Q: What does r²SCAN give for CaFeS6Sc2 (R-3, no. 148) (remark: doubtful)?
A: The calculated band gap is 0.00 eV.